compound	system	theory	remark	anharmonic wavenumber ν̃_anh (Morse approximation) [1/cm]
α-cristobalite SiO2(101) with 4.9 single silanols per nm²	band of the O-H stretch of hydrogen-bonded OH bonded to Si (one mode per cell) at the reacting site after the step O-H* + Hf(MeCp)2Me(OMe) → O-Hf(MeCp)Me(OMe)* + MeCpH, 1.6 nm² cell	r2SCAN+rVV10	such values missed their lab check in r2SCAN+rVV10; the product may have lower forms; rough for a hydrogen-bonded group	2969